PtAu2Zn3 in C2/c
functional: r²SCAN
density of states at the Fermi energy including spin-orbit interaction: 0.30 per eV per atom